DFT results

compound & symmetry & method & V/N [Å^3/atom] \\
\hline
cubic NbAg$_{3}$ & Pm$\bar{3}$m, No. 221 & DFT (PBE) & 18.3 \\